We ran DFT (r2SCAN) on a Ga atom (bonded to 4 O; 2.30 Å from the defect) at an O vacancy (charge +2; the missing O was bonded to 1 In, 1 Ga and 1 Zn; nearest metals Zn at 1.7 Å, In at 2.3 Å, Ga at 2.3 Å, Ga at 3.3 Å and Zn at 3.5 Å) in low-density amorphous InGaZnO$_4$ (4.75 g/cm³) (remark: such values missed their lab check; a learned potential made the glass) and found that its ⁷¹Ga quadrupole coupling constant (C_Q) is 23.9 MHz and its asymmetry η$_Q$ of the quadrupole coupling tensor is 0.34.